Computed values

Within r2SCAN meta-GGA, Y3NiPt2Pb3 (P-62m, no. 189) is found to have an electric field gradient (EFG) Vzz at yttrium nuclei of 4.45 ×10²¹ V/m², a η of the EFG at Y of 0.89, an electric field gradient (EFG) Vzz at nickel nuclei of 2.92 ×10²¹ V/m², a η of the EFG at Ni of 0.00, an absolute value of the nuclear quadrupole coupling constant of nickel of 11.4 MHz and a highest-frequency Ni NQR line of 5.71 MHz. Within r²SCAN+U+rVV10, Rb2NaNiBr6 (R-3m) is found to have an electric field gradient (EFG) Vzz at rubidium nuclei of 0.92 ×10²¹ V/m², a η of the EFG at Rb of 0.00, an absolute value of the nuclear quadrupole coupling constant of rubidium of 2.97 MHz, a highest-frequency Rb NQR line of 1.49 MHz, an electric field gradient (EFG) Vzz at sodium nuclei of -0.15 ×10²¹ V/m² and a η of the EFG at Na of 0.00. Within r2SCAN meta-GGA, Mg2Pd5InSi2 (P4/mbm, no. 127) is found to have an electric field gradient (EFG) Vzz at magnesium nuclei of -0.84 ×10²¹ V/m², a η of the EFG at Mg of 0.67, an absolute value of the nuclear quadrupole coupling constant of magnesium of 4.03 MHz, a highest-frequency Mg NQR line of 1.13 MHz, an electric field gradient (EFG) Vzz at indium nuclei of -1.18 ×10²¹ V/m² and a η of the EFG at In of 0.00. YCoNiGe2 (I-4m2, no. 119) was studied in r2SCAN meta-GGA, where its electric field gradient (EFG) Vzz at nickel nuclei equals -1.75 ×10²¹ V/m², its η of the EFG at Ni equals 0.00, its absolute value of the nuclear quadrupole coupling constant of nickel equals 6.87 MHz, its highest-frequency Ni NQR line equals 3.44 MHz, its electric field gradient (EFG) Vzz at germanium nuclei equals 7.77 ×10²¹ V/m² and its η of the EFG at Ge equals 0.08. Within r2SCAN meta-GGA, Ba5Sr12Ca (Cmmm, no. 65) is found to have an electric field gradient (EFG) Vzz at calcium nuclei of 0.25 ×10²¹ V/m², a η of the EFG at Ca of 0.03, an absolute value of the nuclear quadrupole coupling constant of calcium of 0.244 MHz and a highest-frequency Ca NQR line of 0.052 MHz. Within r2SCAN meta-GGA, Pd2CuAu (P4/mmm, no. 123) is found to have an electric field gradient (EFG) Vzz at palladium nuclei of -1.50 ×10²¹ V/m², a η of the EFG at Pd of 0.00, an absolute value of the nuclear quadrupole coupling constant of palladium of 24.0 MHz, a highest-frequency Pd NQR line of 7.19 MHz, an electric field gradient (EFG) Vzz at copper nuclei of -0.98 ×10²¹ V/m² and a η of the EFG at Cu of 0.00. CsTlGeF6 (P312, no. 149) was studied in r2SCAN meta-GGA, where its electric field gradient (EFG) Vzz at cesium nuclei equals 0.80 ×10²¹ V/m², its η of the EFG at Cs equals 0.00, its absolute value of the nuclear quadrupole coupling constant of cesium equals 0.066 MHz, its highest-frequency Cs NQR line equals 0.014 MHz, its electric field gradient (EFG) Vzz at thallium nuclei equals 11.9 ×10²¹ V/m² and its η of the EFG at Tl equals 0.00. Y4CoPd3 (Pmm2) was studied in r2SCAN meta-GGA, where its electric field gradient (EFG) Vzz at cobalt nuclei equals 3.28 ×10²¹ V/m², its η of the EFG at Co equals 0.11, its absolute value of the nuclear quadrupole coupling constant of cobalt equals 33.3 MHz and its highest-frequency Co NQR line equals 7.13 MHz. HfZnGe (I4/mmm, no. 139) was studied in r2SCAN meta-GGA, where its electric field gradient (EFG) Vzz at hafnium nuclei equals -1.05 ×10²¹ V/m², its η of the EFG at Hf equals 0.00, its absolute value of the nuclear quadrupole coupling constant of hafnium equals 85.7 MHz, its highest-frequency Hf NQR line equals 18.4 MHz, its electric field gradient (EFG) Vzz at zinc nuclei equals 2.72 ×10²¹ V/m² and its η of the EFG at Zn equals 0.29. Cu2IrO5 (C2/c, no. 15) was studied in r2SCAN meta-GGA, where its electric field gradient (EFG) Vzz at copper nuclei equals -8.44 ×10²¹ V/m², its η of the EFG at Cu equals 0.72, its absolute value of the nuclear quadrupole coupling constant of copper equals 44.9 MHz and its highest-frequency Cu NQR line equals 24.3 MHz. Within r²SCAN+rVV10, AsP (P3m1, no. 156) is found to have an electric field gradient (EFG) Vzz at arsenic nuclei of -12.3 ×10²¹ V/m², a η of the EFG at As of 0.00, an absolute value of the nuclear quadrupole coupling constant of arsenic of 92.7 MHz, a highest-frequency As NQR line of 46.3 MHz, an electric field gradient (EFG) Vzz at phosphorus nuclei of -5.60 ×10²¹ V/m² and a η of the EFG at P of 0.00. Within r²SCAN+rVV10, CsZnUS3 (Cmcm, no. 63) is found to have an electric field gradient (EFG) Vzz at cesium nuclei of 4.95 ×10²¹ V/m², a η of the EFG at Cs of 0.67, an absolute value of the nuclear quadrupole coupling constant of cesium of 0.411 MHz, a highest-frequency Cs NQR line of 0.084 MHz, an electric field gradient (EFG) Vzz at zinc nuclei of -5.09 ×10²¹ V/m² and a η of the EFG at Zn of 0.01. La3Rh3Bi4 (I-43d, no. 220) was studied in r²SCAN+rVV10, where its electric field gradient (EFG) Vzz at bismuth nuclei equals -12.3 ×10²¹ V/m², its η of the EFG at Bi equals 0.00, its absolute value of the nuclear quadrupole coupling constant of bismuth equals 125 MHz and its highest-frequency Bi NQR line equals 20.8 MHz. Na5AlO4 (Pbca, no. 61) was studied in r2SCAN meta-GGA, where its electric field gradient (EFG) Vzz at aluminum nuclei equals -0.50 ×10²¹ V/m², its η of the EFG at Al equals 0.96, its absolute value of the nuclear quadrupole coupling constant of aluminum equals 1.79 MHz and its highest-frequency Al NQR line equals 0.476 MHz. YbRu2Si2 (I4/mmm, no. 139) was studied in r2SCAN meta-GGA, where its electric field gradient (EFG) Vzz at ruthenium nuclei equals 8.05 ×10²¹ V/m², its η of the EFG at Ru equals 0.02, its absolute value of the nuclear quadrupole coupling constant of ruthenium equals 89.5 MHz, its highest-frequency Ru NQR line equals 26.9 MHz, its electric field gradient (EFG) Vzz at silicon nuclei equals 2.35 ×10²¹ V/m² and its η of the EFG at Si equals 0.00. BiAtBr4 (C2/c) was studied in r²SCAN+rVV10, where its electric field gradient (EFG) Vzz at bismuth nuclei equals 7.38 ×10²¹ V/m², its η of the EFG at Bi equals 0.07, its absolute value of the nuclear quadrupole coupling constant of bismuth equals 75.3 MHz, its highest-frequency Bi NQR line equals 12.6 MHz, its electric field gradient (EFG) Vzz at astatine nuclei equals 373 ×10²¹ V/m² and its η of the EFG at At equals 0.01. Within r2SCAN meta-GGA, TiNb2C2 (C2/c) is found to have an electric field gradient (EFG) Vzz at titanium nuclei of -2.91 ×10²¹ V/m², a η of the EFG at Ti of 0.73, an absolute value of the nuclear quadrupole coupling constant of titanium of 17.4 MHz, a highest-frequency Ti NQR line of 3.51 MHz, an electric field gradient (EFG) Vzz at carbon nuclei of -0.28 ×10²¹ V/m² and a η of the EFG at C of 0.37. Fr2BeSe2 (C2/m, no. 12) was studied in r²SCAN+rVV10, where its electric field gradient (EFG) Vzz at beryllium nuclei equals 0.88 ×10²¹ V/m², its η of the EFG at Be equals 0.37, its absolute value of the nuclear quadrupole coupling constant of beryllium equals 1.12 MHz and its highest-frequency Be NQR line equals 0.573 MHz. Li3Sr2C6O6N6F (P6_3/m, no. 176) was studied in r2SCAN meta-GGA, where its electric field gradient (EFG) Vzz at fluorine nuclei equals 0.71 ×10²¹ V/m² and its η of the EFG at F equals 0.00. Within r²SCAN+U, NiGaRhO4 (P4122) is found to have an electric field gradient (EFG) Vzz at nickel nuclei of -0.49 ×10²¹ V/m², a η of the EFG at Ni of 0.81, an absolute value of the nuclear quadrupole coupling constant of nickel of 1.92 MHz, a highest-frequency Ni NQR line of 1.06 MHz, an electric field gradient (EFG) Vzz at gallium nuclei of -2.16 ×10²¹ V/m² and a η of the EFG at Ga of 0.85. La8GeSe7 (Fm-3m, no. 225) was studied in r²SCAN+rVV10, where its electric field gradient (EFG) Vzz at germanium nuclei equals 0.00 ×10²¹ V/m². Rb3LaCe2S6 (C2/m, no. 12) was studied in r²SCAN+rVV10, where its electric field gradient (EFG) Vzz at lanthanum nuclei equals 6.66 ×10²¹ V/m², its η of the EFG at La equals 0.00, its absolute value of the nuclear quadrupole coupling constant of lanthanum equals 33.2 MHz and its highest-frequency La NQR line equals 7.11 MHz. C6H10Cl2CuN14 (P2_1/c, no. 14) was studied in r²SCAN+rVV10, where its electric field gradient (EFG) Vzz at copper nuclei equals -10.1 ×10²¹ V/m², its η of the EFG at Cu equals 0.03, its absolute value of the nuclear quadrupole coupling constant of copper equals 53.8 MHz, its highest-frequency Cu NQR line equals 26.9 MHz, its electric field gradient (EFG) Vzz at chlorine nuclei equals 13.0 ×10²¹ V/m² and its η of the EFG at Cl equals 0.05. K2BaRuO4 (I-4m2) was studied in r2SCAN meta-GGA, where its electric field gradient (EFG) Vzz at barium nuclei equals 1.70 ×10²¹ V/m², its η of the EFG at Ba equals 0.00, its absolute value of the nuclear quadrupole coupling constant of barium equals 9.72 MHz, its highest-frequency Ba NQR line equals 4.86 MHz, its electric field gradient (EFG) Vzz at ruthenium nuclei equals 1.23 ×10²¹ V/m² and its η of the EFG at Ru equals 0.00.